Simulation summary

According to r2SCAN shifted to the HSE06 gap, lithium calcium phosphate (P31c, trigonal) has a refractive index perpendicular to the c axis at 589 nm of 1.64 and a refractive index along the c axis at 589 nm of 1.63. At the DFT-r2SCAN level, Ti<sub>5</sub>WC<sub>6</sub> (C2/m, monoclinic) shows an average imaginary part of the interband relative permittivity (800–2500 nm) of 15. At the DFT-r2SCAN level, Sc<sub>3</sub>MgN (Cm, monoclinic) shows a number of 3d electrons per scandium atom in filled states of 1.8, a centre of gravity of the occupied Sc 3d states with respect to the Fermi energy of -1.59 eV, a number of 2p electrons per nitrogen atom in filled states of 4.2 and a centre of gravity of the occupied N 2p states with respect to the Fermi energy of -4.30 eV. At the r2SCAN+rVV10 level, C<sub>24</sub>H<sub>18</sub>BrCo<sub>2</sub>KO<sub>8</sub> (P-1, triclinic) shows an average Bader volume of K of 21.4 Å³, an average Bader volume of Co of 9.9 Å³, an average Bader volume of H of 5.4 Å³, an average Bader volume of C of 9.3 Å³, an average Bader volume of O of 17.0 Å³ and an average Bader volume of Br of 44.7 Å³.